## CVMo [P3m1], superlattice period 1 + 1
PET-MAD-S 1.6 (machine-learned potential) results
ΔHf: -0.38 eV per atom

## HfZrAl₃ [Cc], superlattice period 2 + 2
PBEsol results
ΔHf: -0.48 eV per atom

## TiTaBi [P4/nmm]
PBEsol results
ΔHf: 0.04 eV per atom

## LaV2Si2C [P4/mmm]
OFR2 results
remark: doubtful: it includes the strain energy of another functional's geometry
ΔHf: -0.68 eV per atom